Calculated properties

Within r²SCAN, ordered Cs₀.₂₅Li₀.₇₅Ta₀.₇₅Nb₀.₂₅S₃ in R3̄, #148 (remark: doubtful) is found to have a mean electron effective mass of 0.13 m_e.
Within r²SCAN+D3(BJ)-ATM, Cu₂CaSb₂O₄Se₂ in I4/mmm, #139 is found to have a density of states within about 0.4 eV of the Fermi level of 0.343 states/eV per atom.
Al₃Co₅Fe₄ in Imm2, #44 was studied in GGA-PBEsol, where its density of states within about 0.4 eV of the Fermi level equals 0.515 states/eV per atom, its spin polarisation near the Fermi level equals 4.49 %, its shear modulus (Hill average) equals 103.2 GPa, its Young's modulus (Hill average) equals 266.2 GPa, its highest zone-centre vibration of the computed cell equals 379.3 cm⁻¹ and its largest spin moment on one atom equals 2.662 μB.
Pb₃MgS₂Se₂ in R3̄m, #166 was studied in AM05, where its hole mass (harmonic mean over directions) equals 0.199 m_e.
Substitutional Mo on the Ru site in Al₅Ni₂CoRu₂ in P4/mmm, #123 (substitution level 1/8) was studied in r²SCAN+rVV10, where its density of states within about 0.4 eV of the Fermi level equals 0.405 states/eV per atom, its spin polarisation near the Fermi level equals 8.73 % and its net spin moment of the cell equals 4.441 μB.
A neutral Al-on-Nb antisite in Al₂AuNb in P4/mmm, #123 (pure-element reservoirs, 32-atom supercell) was studied in r²SCAN, where its formation energy equals 2.1 eV.
Within r²SCAN, substitutional Lu on the Y site in ScYSb₂ in R3̄m, #166 (substitution level 1/7) is found to have a density of states within about 0.4 eV of the Fermi level of 0.143 states/eV per atom.
Within r²SCAN, a neutral N-site vacancy (next to 2 Mo and 4 Ti) in Mo₂Ti₂N₃ in I4/mmm, #139 (periodic cell with 35 atoms) is found to have a density of states within about 0.4 eV of the Fermi level of 0.407 states/eV per atom.